Calculated properties

crystal, space group, case, functional, result
SnSi4Ge5, I-4, -0.5% uniaxial strain along [001], r²SCAN, "orientationally averaged effective hole mass (harmonic average) 0.140 m0; strain-induced change in total energy 0.215 meV per atom; σ (uniaxial, tension positive) -0.542 GPa"
BaSbCl, Cc, +1% uniaxial strain along [010], GGA-PBEsol, "strain-induced change in total energy 0.030 meV per atom; σ (uniaxial, tension positive) 0.064 GPa"
NiCuAl, #8, "ε_[001] = -2.4%, uniaxial", GGA-PBE, average volume per atom 12.3 Å3/atom
InAlN2, #156, "(11-20) biaxial strain, ε = -2%", PET-OMat-S (machine-learned potential), strain-induced change in total energy 10.05 meV per atom; half-trace of the in-plane stress tensor (compression negative) -6.013 GPa
Sr3Co2O5Br2, #139, -, LDA, average volume per atom 15.2 Å3/atom
GeCSi2O8, #143, -, r²SCAN, average electron effective mass 0.78 m0
monoclinic LaBO3, -, -, GGA-PBE, mean distance d_avg of the 3 nearest atoms from the B site 1.383 Å
GeSnSe4, -, "freestanding sheet, +1.6% in-plane biaxial strain", PBE0@PBE, calculated E_g^dir 1.664 eV